compound, space group, system, theory, remark, result, lab value
ZrSiO4, "I4_1/amd, tetragonal", (110)-plane biaxial strain: +3%, r²SCAN+D3(BJ), -, min. optical phonon freq. at Γ (imag. as negative) 150.0 cm-1; mean clamped-ion dielectric constant 3.929; direction-averaged n(0) 1.982, "unstrained ZrSiO4 (zircon, I41/amd): electronic permittivity 3.84 (above 10^12 Hz), refractive index 1.92 (visible light)"
MoSi2-type Au2Al, "I4/mmm, tetragonal", (001)-plane biaxial strain: -0.5%, MACE-MPA-0 (machine-learned potential), without LO-TO splitting, highest-frequency Γ mode without LO–TO splitting 176 cm-1, -